DFT results

- CsVS2 (C2/c, monoclinic): vdW-DF-cx theoretical band gap 0.0 eV
- ZrInZn2 (I-4m2, tetragonal): HSE06 theoretical band gap 0.0 eV
- AlZn3 (R-3m), +3% biaxial strain in the (0001) plane: r2SCAN-L theoretical band gap 0.0 eV
- B2AsN (P-4m2, tetragonal), (001) plane strained biaxially by +1.5%: HISS theoretical band gap 1.3 eV